Computed values

According to r2SCAN meta-GGA, magnesium platinum silicide (Mg8PtSi2) (space group C2/m) has a Vzz(Pt) of 11.5 ×10²¹ V/m² and a Pt quadrupolar asymmetry parameter ηQ of 1. According to r2SCAN+SOC, FeCu3Zn4 intermetallic (space group P4/mmm) has a Fe orbital moment for magnetization along the c axis of 0.055 μ_B and a mL(Fe) with spins along the a direction of 0.060 μ_B. According to HSE06+SOC, BPSe4 (space group I-4) has a Seebeck coefficient S of the undoped material at 900 K of 198 μV K⁻¹. According to r2SCAN+U, quadruple perovskite CaCu3Mn4O12 (space group Im-3) (at 300 K) has a κ_lat of 17 W/(m·K), a κL at 100 nm grain size of 9.5 W/(m·K), a phonon thermal diffusivity of 5.3 mm²/s, a four-phonon share of heat-carrying phonon scattering in per cent of 5 and a coherence contribution to lattice thermal conductivity in percent of 4. At the r2SCAN meta-GGA level, VNi6Pt intermetallic (space group P-6m2) shows a mean spins by Hirshfeld partitioning (V) of 1.08 μB. According to r2SCAN meta-GGA, CrIr intermetallic (space group Pnma) has an Ir NQCC (absolute value) of 97.3 MHz and a highest Ir NQR frequency of 51.3 MHz. According to r2SCAN+rVV10 with HSE06 band edges, P-4m2 Si3Ge(110) [diamond structure (100)] on P4/nmm BiOF(001) (remark: this method missed its lab check) has a CBM of Si3Ge relative to BiOF of -0.62 eV. According to r2SCAN meta-GGA, PtAgAu4 intermetallic (space group Cmc21) has a Vzz(Pt) of -4.45 ×10²¹ V/m² and a Pt quadrupolar asymmetry parameter ηQ of 0.37. At the r2SCAN+rVV10 level, K6OBr3 (space group R-3c) shows an average Bader volume per K atom of 24.3 Å^3, an average Bader volume per O atom of 20.0 Å^3 and an average Bader volume per Br atom of 49.1 Å^3. At the r2SCAN+rVV10 level, Rb2Hg2PdBr4Cl4 (space group C2/m) shows a Hg NQCC (absolute value) of 449 MHz and a highest Hg NQR frequency of 227 MHz. According to r2SCAN meta-GGA, Sr8RhPdAu2 intermetallic (space group P2/m) has a Rh quadrupolar asymmetry parameter ηQ of 0.22. According to r2SCAN meta-GGA, the 197Au Mössbauer spectrum of PdAuZn4 (space group C2/m) has a QS(Au) of 1.37 mm/s, a Vzz(Au) of 12.9 ×10²¹ V/m² and an Au quadrupolar asymmetry parameter ηQ of 0.17. According to r2SCAN meta-GGA, ordered Ta0.625Nb0.375 (space group P4/mmm) has an energy of the lowest-lying plasmon of 13.68 eV. At the r2SCAN meta-GGA level, LaRhPtAl5 intermetallic (space group Imm2) shows a Rh quadrupolar asymmetry parameter ηQ of 0.14. At the HSE06+SOC level, holes in Sn2Sb2Te5 (space group P-3m1) shows a largest ratio of power factor to scattering time at 600 K of 56 ×10¹⁰ W/(m K² s) and a largest ratio of power factor to scattering time at 900 K of 81 ×10¹⁰ W/(m K² s). According to r2SCAN meta-GGA, lanthanum indium nitride (La9In3N2) (space group P-3m1) has a Vzz(N) of 0.00 ×10²¹ V/m².